In<sub>2</sub>PSb (space group Cm) by DFT (PBEsol) -> lowest optical phonon at the zone centre (negative if imaginary) 33.37 cm⁻¹
Sr2NiCu (space group R3m) by MACE-MPA-0 (machine-learned potential) -> lowest optical phonon at the zone centre (negative if imaginary) 74.82 cm⁻¹